First-principles data

We ran LDA on tetragonal Cu1 Mg1 in P4/mmm, #123 and found that its density of states within about 0.4 eV of the Fermi level is 0.295 states/eV per atom, its Drude plasma energy (mean over directions) is 8.635 eV, its Drude plasma energy (in the basal plane) is 8.630 eV, its Drude plasma energy (along c) is 8.645 eV, its resistivity times mean free path, ρλ (mean over directions) is 8.202 10⁻¹⁶ Ω m² and its resistivity times mean free path, ρλ (in the basal plane) is 8.196 10⁻¹⁶ Ω m².

We ran SevenNet-0 (machine-learned potential) on CsCdBi in P4/nmm (+3.6% shear strain between [100] and [001]) (remark: without LO-TO splitting) and found that its highest zone-center phonon is 100 cm-1.

When trigonal Ir1 Li1 Te2 in P-3m1, #164 is calculated with r²SCAN+SOC, the volume is 22.1 Å³/atom.

When orthorhombic Ba1 Pb3 S4 in Cmmm, #65 (uniaxial [010] strain of -1.6%) is calculated with PET-MAD-S 1.6 (machine-learned potential), the energy relative to the unstrained cell is 2.948 meV/atom and the uniaxial stress, positive in tension is -2.115 GPa.

We ran BEEF-vdW on hexagonal La1 Pt3 Zn2 in P6/mmm, #191 and found that its volume is 18.8 Å³/atom.

We ran PBEsol on NaAlPH in P63mc (at 5 GPa) and found that its static dielectric constant is 9.2.

We ran PBEsol on Fe5SiAs in P4/mmm (-3% biaxial strain in the (001) plane, other dimensions held) (remark: without LO-TO splitting) and found that its highest zone-center phonon is 381 cm-1.

When Ge2Si7C in R3m is calculated with r2SCAN, the lattice constant a is 3.745 Å, the lattice constant c is 46.02 Å, the density is 3.153 g/cm³ and the mean distance to the nearest neighbour is 2.230 Å.